DFT results

Crystal  Space group  Case  Method  Work function φ [eV]
rhombohedral Al4Cu2Fe (0001)  R-3m  13.2 Å film  DFT-r2SCAN  4.43
tetragonal Al2Ag2La (100)  P4/nmm  6.6 Å film  DFT-HSE06  3.49